O-deficient, Be-doped monoclinic Hf₀.₅Zr₀.₅O₂ (P21/c), 3.12% of cation sites holding Be and 1.56% of O sites empty for charge neutrality, epitaxial constraint: polar phase (001), biaxial strain +2%, orientation of lowest energy for this phase, 1 SQS, Zr₁₆Hf₁₅BeO₆₃ / r2SCAN+rVV10 (remark: not checked against measurements) / energy relative to the polar orthorhombic Pca2_1 film -71.2 meV per formula unit
V_O + H near the interface of m-HfO₂(001) on amorphous SiO₂, defect depth 0.7 Å from interface 1, host m-HfO₂ / r²SCAN (remark: one site in one model; the passivant doesn't stay bonded at the defect; its depth differs with its charge; this method missed its lab check) / d(O-H), q = +3 0.969 Å / harmonic O-H stretching-mode wavenumber (q = +3) 3667 1/cm / O-H stretch wavenumber with anharmonic correction, charge +3 3458 1/cm / harmonic O–D stretching frequency, charge state +3 2669 1/cm / anharmonic O-D stretching frequency, charge state +3 2559 1/cm
monoclinic ZrO2 (P21/c), C on O's site next to C on O's site, charge +1, at a 3-fold site of O, C1 symmetry, local vibrational mode: the only one, mainly a stretch of C-C / RPBE at r2SCAN's lattice (remark: its lab check passed, but had no case like this) / mode frequency (harmonic) 1617 1/cm
thermal ALD of Ni2Al3 on Al-terminated Ni2Al3(10-11) from Ni(iPr-amd)2, then Al(CH3)3, doses: 10 Pa for 2 s then 100 Pa for 10 s, with 5 s purges, iPr-amd: N,N'-diisopropylacetamidinate / a mean-field microkinetic model on rev-vdW-DF2 (worse than guessing on published processes) (remark: this model missed its lab check; the precursor already loosens a ligand as it lands; the model has no sink for the precursor's carbon, so any that stays limits growth; saturation is unsure, as dense layers rebuild the surface; no growth of Ni2Al3, with solid C favoured; that may be false, as this functional puts deposition too far uphill) / net number of Al atoms deposited per unit area per cycle at 200 °C 0.0050 atoms/nm² / net number of Ni atoms deposited per unit area per cycle at 200 °C 0.00 atoms/nm²
zircon (ZrSiO₄), titanium interstitial / DD-RSH-CAM (remark: a lower state may be missing; this method missed its lab check on levels) / 300 K emission peak width (FWHM) for capture of a VBM hole by the +2 charge state 0.73 eV
densified non-crystalline SiO₂, reaction Si-O + H2 → Si-H + H-O of one molecule with one Si-O bond, single 1.65 Å bond picked for low TS energy, attacked Si 4-fold coordinated by O, leaving O 2-fold coordinated by Si, bond angle at that O 124° / transition-state theory on r2SCAN+rVV10 (remark: not checked against measurements; the glass is a bond-switching model; no tunnelling or back reaction) / lg A at 900 °C (prefactor A in s⁻¹, incl. ZPVE contribution) 12.3
monoclinic HfO₂ (P2₁/c, no. 14), pair made of an oxygen vacancy defect and hafnium-site aluminum, on O bonded to 3 Hf at 2.08 Å on average, magnetization 1 μB per cell at charge +2 and 0 μB per cell at charge +1, not the lowest-energy form at charge +1 / DD-r2SCAN (remark: such values missed their lab check) / vertical transition energy for radiative electron capture, initial charge state +2 3.78 eV
h-BN (P63/mmc), B on N's site next to N on B's site, at the measured lattice, charge +1, spin 1/2, about Cs symmetry, nucleus: N with 1 N at 1.34 Å and 2 B at 1.45 to 1.54 Å, with the most spin / r2SCAN on HSE06 geometries (remark: the sign means little, as η is near 1) / ¹⁴N quadrupole coupling constant e²qQ/h 3.20 MHz
Cd-substituted perovskite CaTiO₃ (1 Cd on Ca sites per 8 formula units), stress-free, space group Pm / r2SCAN+rVV10 (remark: not checked against measurements) / average bond length d_av of Ca 2.455 Å / minimum bond length around Ca 2.309 Å / effective coordination number (ECoN) of Ca 7.6 / largest deviation of Ca from its ideal lattice site 0.28 Å / average bond length d_av of Cd 2.383 Å / minimum bond length around Cd 2.235 Å
H elimination from Mo((CH₃)₃CN)2(N(CH₃)₂)2* to Mo((CH₃)₃CN)2(CH₃NCH₂)(N(CH₃)₂)* + H* on the Mo(110) slab precovered by 9.1 CO species per nm², slab area 1.75 × 10⁻¹⁴ cm² per cell / r2SCAN+rVV10//rev-vdW-DF2 (remark: the same calculation in rev-vdW-DF2 missed its lab check on clean surfaces' barriers) / activation energy (E_a) relative to the adsorbed reactant state 0.54 eV
hydroxylated cubic bixbyite In₂O₃(111) at a bridging OH coverage of 3.4 per nm², band of the antisymmetric Si-C stretch of CH3 bonded to Si (mixed with the rock of CH3 bonded to Si; one mode per cell) at the reacting site after the step O-H* + SiMe3(NMe2) → O-SiMe3* + HNMe2, computational cell 1.8 nm² in area / PBEsol (remark: not checked against measurements; the product may have lower forms; rough, from few k-points) / per-cell infrared absorption intensity summed over x and y in the surface plane 1.2 km/mol
rocksalt MgO, magnesium-site cobalt, charge 0, spin 3/2, about D2h symmetry, nucleus: Co with 6 O at 2.12 to 2.13 Å, part of the defect and with the most spin / PBEsol on HSE06 geometries (remark: not checked against measurements; a mean over unlike nuclei or directions; another electronic state than HSE06's) / C_Q(⁵⁹Co) -70.7 MHz
a free-standing (-111) film of 6 cation layers cut from monoclinic (P21/c) Hf0.5Zr0.5O2, Hf and Zr in alternate planes, with 2 H2O taken up on each face, doped with 2 Y for Hf and 1 O vacancy per 44 Å² cell, dopants in the outermost cation layer at the face with the higher vacuum level before doping / r2SCAN+rVV10 (remark: not checked against measurements) / energy of solution of cubic bixbyite Y₂O₃ with formation of monoclinic HfO₂ -0.188 eV per Y
the reaction IrCl(CO)3* → IrCl(CO)2* + CO* on Si-terminated IrSi(011) (axes b < a < c) precovered with 3.8 N(CH3)2 per nm², 1.57 nm² cell / harmonic transition-state theory on rev-vdW-DF2 (remark: this method missed its lab check on clean surfaces' barriers; the saddle has no imaginary mode on a rigid slab; any barrier to entering the layer is left out; may be too fast, as any rise to the separated fragments isn't counted) / log10(s_r) at 300 °C, with s_r the reactive sticking coefficient without blocking by the layer 0.0
migration of N interstitials along the (101) twin boundary in TiSi₂ with the C54 structure, lattice parameters labelled so that a < b < c / RPBE (remark: not checked against measurements) / activation energy for migration along [010] 1.47 eV / activation energy for migration along [1̄01] 1.29 eV / migration barrier along the easiest direction, referenced to bulk 0.47 eV / migration barrier in the easiest direction minus the bulk's, plus the segregation energy 0.08 eV
Ge3N4 (P63/m), β-Si3N4-type structure, in shear on (01-10) along [0001], other stresses relaxed / r²SCAN / change in volume when sheared to 21% strain -1.6 % / change in volume when sheared to 22.8% strain -2.0 %